According to r2SCAN meta-GGA, ScO (space group No. 59) has a formation energy of -3.14 eV per atom. At the r2SCAN meta-GGA level, Hf3C2Cl2 (space group No. 166) shows a formation energy of -1.52 eV per atom. At the DFT (PBEsol) level, NaSnS2 (space group No. 227) shows a formation energy of -0.72 eV per atom. At the r2SCAN+rVV10 level, KAlSn5 (space group No. 152) shows a formation energy of -0.11 eV per atom. At the optB88-vdW level, BiInTe (space group No. 62) shows a formation energy of -0.22 eV per atom. According to r2SCAN meta-GGA, HfGeBr4Cl2 (space group No. 1) has a formation energy of -1.38 eV per atom. According to r2SCAN meta-GGA, RuO2 (space group P42/mnm) has a formation energy of -1.19 eV per atom. Experimentally, RuO2 (P42/mnm) has a formation enthalpy of -305 kJ/mol, or -1.054 eV/atom (tetragonal, 298 K). At the DFT (PBEsol) level, Sc5Cu12Al12 (space group I-43m) shows a formation energy of -0.31 eV per atom. At the r2SCAN meta-GGA level, Ca4MgAl10C10 (space group No. 12) shows a formation energy of -0.31 eV per atom. At the r2SCAN+rVV10 level, VSbO4 (space group No. 11) shows a formation energy of -2.09 eV per atom. At the r2SCAN meta-GGA level, DyCu2In (space group Fm-3m) shows a formation energy of -0.39 eV per atom. According to r2SCAN meta-GGA, Co4Ge3Sb6Se3 (space group No. 148) has a formation energy of -0.19 eV per atom. According to r2SCAN meta-GGA, LiY3O3N (space group No. 221) has a formation energy of -2.84 eV per atom. At the r2SCAN meta-GGA level, AlTi4Si2N8 (space group No. 160) shows a formation energy of -1.60 eV per atom. According to r2SCAN meta-GGA, W5Al3 (space group No. 123) has a formation energy of 0.07 eV per atom. According to r2SCAN meta-GGA, ZnGa3 (space group No. 221) has a formation energy of 0.13 eV per atom.